The reaction NH2* + FC6H4NH2 → C6H5FN* + NH3 on amorphous Si3N4 with 4.3 NH2 and 4.3 NH per nm² (1.16 nm² cell) was studied in r²SCAN+rVV10 (remark: its edge-sharing tetrahedra may be unusually reactive; one patch of a glass that a learned potential made; the slab has a lower form), where its Si-N distance of the bond formed in the reaction, in the product geometry equals 1.72 angstrom.